DFT results

PdNi2Ga in P4/mmm
functional: hybrid DFT (HSE06)
remark: doubtful: it relaxed to a cell whose proportions differ from the given one's by over 8%; without LO-TO splitting
highest zone-center phonon frequency: 242 cm⁻¹

LiTaIrGa in F-43m
functional: DFT-PBEsol
bulk modulus: 195 GPa

Cs2PtCl2Br2 in Pmm2
functional: DFT (r2SCAN)
remark: without LO-TO splitting
highest zone-center phonon frequency: 302 cm⁻¹

BaPdSiGe2 in I4mm
functional: DFT (r2SCAN)
lattice constant a: 4.547 Å
lattice constant c: 10.20 Å
density: 6.570 g/cm³
mean distance to the nearest neighbour: 2.708 Å

scandium monotelluride in P4/nmm
functional: DFT (r2SCAN)
resistivity from phonons at 300 K (in the basal plane): 58.54 μΩ cm
resistivity from phonons at 300 K (along c): 576.4 μΩ cm
electron-phonon coupling constant λ: 0.797
electrons' mean free path at 300 K: 2.373 nm

Ta2Pd in P4/nmm
functional: PET-MAD-S 1.6 (machine-learned potential)
volume: 17.0 Å³ per atom

MgPtPd2 in P4/mmm, -1% biaxial strain in the (001) plane
functional: LAK
density of states within about 0.2 eV of the Fermi level: 0.925 states/eV per atom
mean Fermi velocity: 3.890 10⁵ m/s

Cd3Hg2SeTe4 in R3m, -2.4% biaxial strain in the (10-10) plane, other dimensions held
functional: SevenNet-0 (machine-learned potential)
remark: without LO-TO splitting
highest zone-center phonon frequency: 156 cm⁻¹

Sn6SiO8 in F-43m
functional: optB86b-vdW+U
calculated band gap: 1.41 eV

Li2Tl2SSe3 in C2
functional: hybrid DFT (HSE06)
volume: 26.3 Å³ per atom

TaTiMo10 in C2/m
functional: hybrid DFT (HSE06)
formation energy: -0.11 eV per atom

GaTaO4 in Cmmm
functional: DFT-PBEsol
remark: without LO-TO splitting
highest zone-center phonon frequency: 818 cm⁻¹

Ru3Zn in P4/mmm
functional: DFT (r2SCAN)
volume: 13.5 Å³ per atom

Sn2SiGe3 in Imm2
functional: DFT-PBEsol
density of states within about 0.2 eV of the Fermi level: 0.083 states/eV per atom

Ti3GaC in Cmcm, under uniaxial strain of -2.4% in the [001] direction, other dimensions fixed
functional: hybrid DFT (HSE06)
density of states within about 0.2 eV of the Fermi level: 0.446 states/eV per atom
energy relative to the unstrained cell: 9.487 meV/atom
uniaxial stress, positive in tension: -9.387 GPa

CaPt2BP in I4mm
functional: DFT-PBEsol
volume: 14.5 Å³ per atom

ScZrNi4Ga2 in P-6m2
functional: MACE-MPA-0 (machine-learned potential)
volume: 14.7 Å³ per atom

Sn3Ge2Si in P3m1
functional: GFN1-xTB (tight binding)
shear modulus (Hill average): 21.75 GPa
Young's modulus (Hill average): 58.76 GPa
elastic constant C11: 99.28 GPa
elastic constant C12: 51.90 GPa
elastic constant C13: 47.19 GPa
elastic constant C33: 100.7 GPa

Ca2CdSO6 in R-3
functional: hybrid DFT (HSE06)
volume: 11.1 Å³ per atom

Ag2InGaO4 in R-3m, (1,1) superlattice
functional: DFT (r2SCAN)
lattice thermal conductivity across the c axis at 300 K: 12.18 W/(m K)

Na in Im-3m, -2.25% biaxial strain in the (111) plane, other dimensions held
functional: MACE-MPA-0 (machine-learned potential)
energy relative to the unstrained cell: 2.240 meV/atom
mean in-plane stress, positive in tension: -0.458 GPa

TaRhNi4 in F-43m, under biaxial strain of +0.75% in the (001) plane
functional: r2SCAN+rVV10
volume: 11.9 Å³ per atom

In2SnS in I-42d
functional: r2SCAN+D3(BJ)
volume: 30.6 Å³ per atom

Ga2AlN2P in Imm2
functional: PET-MAD-S 1.6 (machine-learned potential)
bulk modulus: 141 GPa

Y6In2GaP3 in C2/m, +1% biaxial strain in the (010) plane
functional: r2SCAN-L
density of states within about 0.4 eV of the Fermi level: 0.471 states/eV per atom
energy relative to the unstrained cell: 1.349 meV/atom
mean in-plane stress, positive in tension: 1.207 GPa

TiSnPt3Se10 in P3m1, at 1.5 GPa
functional: GFN1-xTB (tight binding)
volume: 18.5 Å³ per atom

RbYIn2Cl6 in R3
functional: SevenNet-0 (machine-learned potential)
shear modulus (Hill average): 2.59 GPa
Young's modulus (Hill average): 7.40 GPa
elastic constant C11: 26.04 GPa
elastic constant C12: 22.01 GPa
elastic constant C13: 13.02 GPa
elastic constant C33: 15.46 GPa

Ga2Al2AsSb3 in R3m
functional: HSE03
volume: 27.8 Å³ per atom

diamond (carbon)
functional: N12
remark: without LO-TO splitting
highest zone-center phonon frequency: 1293 cm⁻¹
experiment: highest zone-centre phonon = 1332 cm⁻¹ (diamond, single crystal, Raman)

CaCdAl8O14 in C2, under uniaxial strain of +1.5% in the [010] direction, other dimensions fixed
functional: DFT (r2SCAN)
mean distance to the nearest neighbour: 1.801 Å
shortest distance from O to its first shell of neighbours: 1.735 Å
longest distance from O to its first shell of neighbours: 1.807 Å

SrTa2S5O in Cm, +1% [001] uniaxial strain
functional: DFT (r2SCAN)
lattice constant a: 6.260 Å
lattice constant b: 10.23 Å
lattice constant c: 6.349 Å
density: 5.132 g/cm³
mean distance to the nearest neighbour: 2.285 Å
shortest distance from S to its first shell of neighbours: 2.419 Å

HfZr2Ga3Al6 in Fmmm
functional: MS2
remark: doubtful: it includes the strain energy of another functional's geometry
energy of mixing from HfGaAl2 and ZrGaAl2 in the I4/mmm structure: 1.495 meV/atom